{"compound": "Rh5 Ru1(100) slab", "space_group": "C2/m", "system": "5.7 Å film", "method": "PBEsol", "nearest-neighbor distance averaged over all atoms [Å]": 2.602, "film thickness t from the outermost nuclear positions [Å]": 3.594, "smallest interatomic separation [Å]": 2.599}
{"compound": "Cd1 O1(110) slab", "space_group": "F-43m", "system": "5.4 Å film", "method": "PBEsol", "nearest-neighbor distance averaged over all atoms [Å]": 2.109, "film thickness t from the outermost nuclear positions [Å]": 3.609, "smallest interatomic separation [Å]": 2.073}
{"compound": "Nb1 Si6 Ta2(001) slab", "space_group": "C222", "system": "6.6 Å film", "method": "PBEsol", "nearest-neighbor distance averaged over all atoms [Å]": 2.593, "film thickness t from the outermost nuclear positions [Å]": 4.514, "smallest interatomic separation [Å]": 2.542}
{"compound": "Ge2 Ni1 Pd1(010) slab", "space_group": "Pmn21", "system": "5.6 Å film", "method": "PBEsol", "nearest-neighbor distance averaged over all atoms [Å]": 2.386, "film thickness t from the outermost nuclear positions [Å]": 4.705, "smallest interatomic separation [Å]": 2.304}
{"compound": "orthorhombic TiNiSi(100) slab", "system": "9.2 Å film", "method": "PBE", "nearest-neighbor distance averaged over all atoms [Å]": 2.380, "film thickness t from the outermost nuclear positions [Å]": 8.879, "smallest interatomic separation [Å]": 2.238}
{"compound": "Ca2 I1 N1(11-20) slab", "space_group": "R-3m", "system": "3.8 Å film", "method": "PBEsol", "nearest-neighbor distance averaged over all atoms [Å]": 2.464, "film thickness t from the outermost nuclear positions [Å]": 2.887, "smallest interatomic separation [Å]": 2.209}
{"compound": "Pb3Se2Te", "space_group": "C2/m", "system": "(010) surface, 13.4 Å film", "method": "PBE", "nearest-neighbor distance averaged over all atoms [Å]": 2.946, "film thickness t from the outermost nuclear positions [Å]": 11.67, "smallest interatomic separation [Å]": 2.904}
{"compound": "Pt3 S1 Se5", "space_group": "P31m", "system": "two-dimensional (2D) nanosheet, 1 layer", "method": "PBE+D3(BJ)", "nearest-neighbor distance averaged over all atoms [Å]": 2.466, "thickness between the outermost atoms [Å]": 2.675, "length of lattice vector a [Å]": 6.367}
{"compound": "zincblende AlP(110) slab", "space_group": "F-43m", "system": "7.7 Å film", "method": "PBEsol", "nearest-neighbor distance averaged over all atoms [Å]": 2.334, "film thickness t from the outermost nuclear positions [Å]": 6.203, "smallest interatomic separation [Å]": 2.326}
{"compound": "ordered CoGe0.5Si0.5(001) slab", "space_group": "P21", "system": "4.6 Å film", "method": "PBE", "nearest-neighbor distance averaged over all atoms [Å]": 2.292, "film thickness t from the outermost nuclear positions [Å]": 3.755, "smallest interatomic separation [Å]": 2.223}
{"compound": "Al1 Co1 Ni1(11-20) slab", "space_group": "P3m1", "system": "5.2 Å film", "method": "PBEsol", "nearest-neighbor distance averaged over all atoms [Å]": 2.360, "film thickness t from the outermost nuclear positions [Å]": 4.259, "smallest interatomic separation [Å]": 2.333}
{"compound": "FeS", "space_group": "P4/nmm", "system": "sheet, 2 layers", "method": "PBE+D3(BJ)", "remark": "doubtful", "nearest-neighbor distance averaged over all atoms [Å]": 2.170, "thickness between the outermost atoms [Å]": 7.413, "average layer-to-layer distance [Å]": 4.942}
{"compound": "rhombohedral Sb(0001) slab", "space_group": "R-3m", "system": "7.3 Å film", "method": "PBEsol", "nearest-neighbor distance averaged over all atoms [Å]": 2.922, "film thickness t from the outermost nuclear positions [Å]": 5.228, "smallest interatomic separation [Å]": 2.922}
{"compound": "ordered Sr0.5Ca0.5TiO3", "system": "thin (100)-oriented layer, about 8 Å thick, with S for the outermost O", "method": "PBE", "nearest-neighbor distance averaged over all atoms [Å]": 2.080, "thickness between the outermost atoms [Å]": 8.776, "distance from a substituted site to the nearest host atom in the film [Å]": 2.269}
{"compound": "ordered Sc0.5In0.5N(100) slab", "space_group": "C2/m", "system": "20.6 Å film", "method": "PBEsol", "nearest-neighbor distance averaged over all atoms [Å]": 2.238, "film thickness t from the outermost nuclear positions [Å]": 18.34, "smallest interatomic separation [Å]": 2.135}
{"compound": "L12 TiPt3", "space_group": "Pm-3m", "system": "(111) surface, 13.5 Å film", "method": "r2SCAN", "nearest-neighbor distance averaged over all atoms [Å]": 2.659, "film thickness t from the outermost nuclear positions [Å]": 11.35, "smallest interatomic separation [Å]": 2.578}
{"compound": "Mn1 Ta1(100) slab", "space_group": "Cmmm", "system": "9.6 Å film", "method": "PBE", "nearest-neighbor distance averaged over all atoms [Å]": 2.549, "film thickness t from the outermost nuclear positions [Å]": 8.097, "smallest interatomic separation [Å]": 2.484}
{"compound": "Cd1 Pb1 Te2(11-20) slab", "space_group": "R-3m", "system": "8.8 Å film", "method": "PBEsol", "nearest-neighbor distance averaged over all atoms [Å]": 2.850, "film thickness t from the outermost nuclear positions [Å]": 7.396, "smallest interatomic separation [Å]": 2.776}
{"compound": "ordered ZnS0.5Se0.5(11-20) slab", "space_group": "P3m1", "system": "5.8 Å film", "method": "LDA", "nearest-neighbor distance averaged over all atoms [Å]": 2.284, "film thickness t from the outermost nuclear positions [Å]": 4.306, "smallest interatomic separation [Å]": 2.212}
{"compound": "ordered MgSn0.5Si0.5N2(100) slab", "space_group": "I-4", "system": "9.5 Å film", "method": "PBE", "nearest-neighbor distance averaged over all atoms [Å]": 1.874, "film thickness t from the outermost nuclear positions [Å]": 8.730, "smallest interatomic separation [Å]": 1.724}
{"compound": "Ce1 Co1 Fe1 Ge2(100) slab", "space_group": "I-4m2", "system": "8.0 Å film", "method": "PBEsol", "remark": "doubtful", "nearest-neighbor distance averaged over all atoms [Å]": 2.322, "film thickness t from the outermost nuclear positions [Å]": 6.513, "smallest interatomic separation [Å]": 2.247}
{"compound": "orthorhombic FeTe2(001) slab", "system": "3.8 Å film", "method": "PBEsol", "remark": "doubtful", "nearest-neighbor distance averaged over all atoms [Å]": 2.379, "film thickness t from the outermost nuclear positions [Å]": 2.545, "smallest interatomic separation [Å]": 2.379}
{"compound": "K2 Pt1 Si2(11-20) slab", "space_group": "P-3m1", "system": "5.7 Å film", "method": "r2SCAN", "nearest-neighbor distance averaged over all atoms [Å]": 2.606, "film thickness t from the outermost nuclear positions [Å]": 2.987, "smallest interatomic separation [Å]": 2.135}
{"compound": "ferroelectric orthorhombic ZrO2(100) slab", "system": "5.3 Å film", "method": "PBEsol", "nearest-neighbor distance averaged over all atoms [Å]": 2.006, "film thickness t from the outermost nuclear positions [Å]": 4.504, "smallest interatomic separation [Å]": 2.002}
{"compound": "Hf1 Pd1 Si1(001) slab", "space_group": "Pnma", "system": "7.5 Å film", "method": "r2SCAN", "nearest-neighbor distance averaged over all atoms [Å]": 2.555, "film thickness t from the outermost nuclear positions [Å]": 6.098, "smallest interatomic separation [Å]": 2.462}
{"compound": "Ca2 Cl1 Sb1(11-20) slab", "space_group": "P3m1", "system": "11.4 Å film", "method": "PBEsol", "nearest-neighbor distance averaged over all atoms [Å]": 2.820, "film thickness t from the outermost nuclear positions [Å]": 9.527, "smallest interatomic separation [Å]": 2.677}
{"compound": "Ag1 Co1(11-20) slab", "space_group": "P-6m2", "system": "5.3 Å film", "method": "PBEsol", "nearest-neighbor distance averaged over all atoms [Å]": 2.401, "film thickness t from the outermost nuclear positions [Å]": 4.261, "smallest interatomic separation [Å]": 2.189}
{"compound": "Mn1 Pt1 Sb1(110) slab", "space_group": "F-43m", "system": "8.7 Å film", "method": "PBEsol", "nearest-neighbor distance averaged over all atoms [Å]": 2.591, "film thickness t from the outermost nuclear positions [Å]": 6.890, "smallest interatomic separation [Å]": 2.496}
{"compound": "ordered RbCsSe1.5S1.5(010) slab", "space_group": "Cm", "system": "8.0 Å film", "method": "PBE", "nearest-neighbor distance averaged over all atoms [Å]": 2.710, "film thickness t from the outermost nuclear positions [Å]": 7.490, "smallest interatomic separation [Å]": 2.082}
{"compound": "C1 Hf3 N2(10-10) slab", "space_group": "P-3m1", "system": "8.4 Å film", "method": "PBE", "nearest-neighbor distance averaged over all atoms [Å]": 2.138, "film thickness t from the outermost nuclear positions [Å]": 7.084, "smallest interatomic separation [Å]": 2.019}
{"compound": "schiavinatoite (BNbO4)", "system": "(110) surface plane, 6.7 Å film", "method": "PBE", "nearest-neighbor distance averaged over all atoms [Å]": 1.581, "film thickness t from the outermost nuclear positions [Å]": 6.210, "smallest interatomic separation [Å]": 1.473}
{"compound": "Ir1 Mg1 Mn2(100) slab", "space_group": "Ama2", "system": "4.5 Å film", "method": "PBE", "remark": "not the ground state", "nearest-neighbor distance averaged over all atoms [Å]": 2.590, "film thickness t from the outermost nuclear positions [Å]": 2.750, "smallest interatomic separation [Å]": 2.538}